First-principles data

formula; space group; system; functional; remark; substitution energy E_sub [eV]
La3Pd2NiSn3; P31m, no. 157; Ga incorporated on the Sn sublattice (Ga(Sn)), on 1 of 9 sublattice sites; PET-OMAD-S (machine-learned potential); -; 0.40
In2Ga5Sb7; Cm, no. 8; Si incorporated on the Sb sublattice (Si(Sb)) (site 3 of 7), on 1 of 21 sublattice sites; LDA; doubtful: it includes the strain energy of another functional's geometry; 0.70
H3Sn2PCO3Cl2; P-1, no. 2; As incorporated on the P sublattice (As(P)), on 1 of 4 sublattice sites; r2SCAN-L; doubtful: it includes the strain energy of another functional's geometry; 3.19
Zr3O; P6_322, no. 182; Mo incorporated on the Zr sublattice (Mo(Zr)), on 1 of 18 sublattice sites; PET-OMAD-S (machine-learned potential); -; 1.72
In3NP2; I-4m2, no. 119; Ga incorporated on the In sublattice (Ga(In)) (next to 2 N and 2 P), on 1 of 15 sublattice sites; TM; doubtful: it includes the strain energy of another functional's geometry; -0.38
Al8PAs6Sb; Pmm2, no. 25; Te incorporated on the Sb sublattice (Te(Sb)), on 1 of 4 sublattice sites; AM05; doubtful: it includes the strain energy of another functional's geometry; 0.07
CaGa4; I4/mmm, no. 139; La incorporated on the Ca sublattice (La(Ca)), on 1 of 9 sublattice sites; r2SCAN+SOC; doubtful: it includes the strain energy of another functional's geometry; -0.81
La5Co2Te; Fmmm, no. 69; I incorporated on the Te sublattice (I(Te)), on 1 of 4 sublattice sites; PBEsol; -; 0.68
AgHg2InS4; Cm, no. 8; Al incorporated on the Hg sublattice (Al(Hg)) (site 1 of 2), on 1 of 8 sublattice sites; r2SCAN; -; -1.62
NaMgAsO4; I-4, no. 82; Mo incorporated on the As sublattice (Mo(As)), on 1 of 5 sublattice sites; HSE06; doubtful: it includes the strain energy of another functional's geometry; -0.62
Sc2InAlC; P4/mmm, no. 123; Ga incorporated on the In sublattice (Ga(In)), on 1 of 6 sublattice sites; r2SCAN; -; -0.17
double perovskite MgLa2PtO6; -; Cu incorporated on the Mg sublattice (Cu(Mg)), on 1 of 4 sublattice sites; PBEsol; -; 4.95